{"compound": "ordered Cd0.5Zn1.5Ni2PdPtO8", "space_group": "Pmm2, #25", "method": "Boltzmann equation in r²SCAN+U", "remark": "without scattering by spins", "ratio of maximum to minimum directional lattice thermal conductivity at room temperature from the Boltzmann transport equation with r2SCAN+U": 1.62, "r2SCAN+U BTE phonon thermal conductivity κph in the direction of poorest heat conduction at room temperature [W m-1 K-1]": 12.12, "directionally averaged κL at room temperature (BTE, r2SCAN+U) [W m-1 K-1]": 14.77, "κl,avg at room temperature and grain size d = 50 nm from r²SCAN+U [W m-1 K-1]": 4.9}
{"compound": "PtVO4", "space_group": "P-421m", "method": "Boltzmann equation in r²SCAN+U", "remark": "without scattering by spins", "ratio of maximum to minimum directional lattice thermal conductivity at room temperature from the Boltzmann transport equation with r2SCAN+U": 1.35, "r2SCAN+U BTE phonon thermal conductivity κph in the direction of poorest heat conduction at room temperature [W m-1 K-1]": 24.64, "average lattice thermal conductivity at room temperature (r2SCAN+U) [W m-1 K-1]": 27.5}
{"compound": "neodymium nickel manganese oxide (Nd4NiMn3O12)", "space_group": "P-1, #2", "method": "Boltzmann equation in r²SCAN+U", "remark": "without scattering by spins", "ratio of maximum to minimum directional lattice thermal conductivity at room temperature from the Boltzmann transport equation with r2SCAN+U": 1.29, "r2SCAN+U BTE phonon thermal conductivity κph in the direction of poorest heat conduction at room temperature [W m-1 K-1]": 4.87, "average lattice thermal conductivity at room temperature (r2SCAN+U) [W m-1 K-1]": 5.70}
{"compound": "V2SiO4", "space_group": "Pmma, #51", "method": "Boltzmann equation in r²SCAN+U", "remark": "without scattering by spins", "ratio of maximum to minimum directional lattice thermal conductivity at room temperature from the Boltzmann transport equation with r2SCAN+U": 2.11, "r2SCAN+U BTE phonon thermal conductivity κph in the direction of poorest heat conduction at room temperature [W m-1 K-1]": 18.13, "average lattice thermal conductivity at room temperature (r2SCAN+U) [W m-1 K-1]": 28.4}
{"compound": "Na2PbNiO4", "space_group": "Pbcm", "method": "Boltzmann equation in r²SCAN+U", "remark": "without scattering by spins", "ratio of maximum to minimum directional lattice thermal conductivity at room temperature from the Boltzmann transport equation with r2SCAN+U": 1.45, "r2SCAN+U BTE phonon thermal conductivity κph in the direction of poorest heat conduction at room temperature [W m-1 K-1]": 3.22, "average lattice thermal conductivity at room temperature (r2SCAN+U) [W m-1 K-1]": 4.05}
{"compound": "strontium tungsten oxide (SrW2O6)", "space_group": "C2/m, #12", "method": "Boltzmann equation in r²SCAN+U", "remark": "without scattering by spins", "ratio of maximum to minimum directional lattice thermal conductivity at room temperature from the Boltzmann transport equation with r2SCAN+U": 1.92, "r2SCAN+U BTE phonon thermal conductivity κph in the direction of poorest heat conduction at room temperature [W m-1 K-1]": 3.02, "directionally averaged κL at room temperature (BTE, r2SCAN+U) [W m-1 K-1]": 4.68, "κl,avg at room temperature and grain size d = 20 nm from r²SCAN+U [W m-1 K-1]": 2.4}
{"compound": "NaPb2Mn2V3O12", "space_group": "I-42d, #122", "method": "Boltzmann equation in r²SCAN+U", "remark": "without scattering by spins", "ratio of maximum to minimum directional lattice thermal conductivity at room temperature from the Boltzmann transport equation with r2SCAN+U": 1.01, "r2SCAN+U BTE phonon thermal conductivity κph in the direction of poorest heat conduction at room temperature [W m-1 K-1]": 1.05, "directionally averaged κL at room temperature (BTE, r2SCAN+U) [W m-1 K-1]": 1.05}
{"compound": "AlTiB2O6", "space_group": "C2/c, #15", "method": "Boltzmann equation in r²SCAN+U", "remark": "without scattering by spins", "ratio of maximum to minimum directional lattice thermal conductivity at room temperature from the Boltzmann transport equation with r2SCAN+U": 1.60, "r2SCAN+U BTE phonon thermal conductivity κph in the direction of poorest heat conduction at room temperature [W m-1 K-1]": 13.08, "directionally averaged κL at room temperature (BTE, r2SCAN+U) [W m-1 K-1]": 16.46}
{"compound": "magnesium vanadium oxide (Mg3VO4)", "space_group": "P2/c, #13", "method": "Boltzmann equation in r²SCAN+U", "remark": "without scattering by spins", "ratio of maximum to minimum directional lattice thermal conductivity at room temperature from the Boltzmann transport equation with r2SCAN+U": 1.34, "r2SCAN+U BTE phonon thermal conductivity κph in the direction of poorest heat conduction at room temperature [W m-1 K-1]": 19.62, "directionally averaged κL at room temperature (BTE, r2SCAN+U) [W m-1 K-1]": 23.22}
{"compound": "lead molybdenum oxide (Pb2MoO4)", "space_group": "P21/c, #14", "method": "Boltzmann equation in r²SCAN+U", "remark": "without scattering by spins", "ratio of maximum to minimum directional lattice thermal conductivity at room temperature from the Boltzmann transport equation with r2SCAN+U": 5.23, "r2SCAN+U BTE phonon thermal conductivity κph in the direction of poorest heat conduction at room temperature [W m-1 K-1]": 1.43, "average lattice thermal conductivity at room temperature (r2SCAN+U) [W m-1 K-1]": 3.56}
{"compound": "WMoO4", "space_group": "P-421m", "method": "Boltzmann equation in r²SCAN+U", "remark": "without scattering by spins", "ratio of maximum to minimum directional lattice thermal conductivity at room temperature from the Boltzmann transport equation with r2SCAN+U": 1.03, "r2SCAN+U BTE phonon thermal conductivity κph in the direction of poorest heat conduction at room temperature [W m-1 K-1]": 30.08, "average lattice thermal conductivity at room temperature (r2SCAN+U) [W m-1 K-1]": 30.7}
{"compound": "magnesium vanadium oxide (MgVO2)", "space_group": "I41/amd, #141", "method": "Boltzmann equation in r²SCAN+U", "remark": "without scattering by spins", "ratio of maximum to minimum directional lattice thermal conductivity at room temperature from the Boltzmann transport equation with r2SCAN+U": 1.04, "r2SCAN+U BTE phonon thermal conductivity κph in the direction of poorest heat conduction at room temperature [W m-1 K-1]": 32.64, "average lattice thermal conductivity at room temperature (r2SCAN+U) [W m-1 K-1]": 33.4}
{"compound": "CuZn2(AsO4)2", "space_group": "P-1", "method": "Boltzmann equation in r²SCAN+U", "remark": "without scattering by spins", "ratio of maximum to minimum directional lattice thermal conductivity at room temperature from the Boltzmann transport equation with r2SCAN+U": 2.05, "r2SCAN+U BTE phonon thermal conductivity κph in the direction of poorest heat conduction at room temperature [W m-1 K-1]": 3.70, "directionally averaged κL at room temperature (BTE, r2SCAN+U) [W m-1 K-1]": 5.80}
{"compound": "BaCuO2(O2)", "space_group": "P-1", "method": "Boltzmann equation in r²SCAN+U", "remark": "without scattering by spins", "ratio of maximum to minimum directional lattice thermal conductivity at room temperature from the Boltzmann transport equation with r2SCAN+U": 1.53, "r2SCAN+U BTE phonon thermal conductivity κph in the direction of poorest heat conduction at room temperature [W m-1 K-1]": 2.14, "directionally averaged κL at room temperature (BTE, r2SCAN+U) [W m-1 K-1]": 2.65}
{"compound": "CuTiO3", "space_group": "P-1", "method": "Boltzmann equation in r²SCAN+U", "remark": "without scattering by spins", "ratio of maximum to minimum directional lattice thermal conductivity at room temperature from the Boltzmann transport equation with r2SCAN+U": 2.18, "r2SCAN+U BTE phonon thermal conductivity κph in the direction of poorest heat conduction at room temperature [W m-1 K-1]": 4.65, "average lattice thermal conductivity at room temperature (r2SCAN+U) [W m-1 K-1]": 8.10}
{"compound": "silver copper oxide (AgCuO2)", "space_group": "C2/m, #12", "method": "Boltzmann equation in r²SCAN+U", "remark": "without scattering by electrons", "ratio of maximum to minimum directional lattice thermal conductivity at room temperature from the Boltzmann transport equation with r2SCAN+U": 16.07, "r2SCAN+U BTE phonon thermal conductivity κph in the direction of poorest heat conduction at room temperature [W m-1 K-1]": 1.58, "directionally averaged κL at room temperature (BTE, r2SCAN+U) [W m-1 K-1]": 11.10}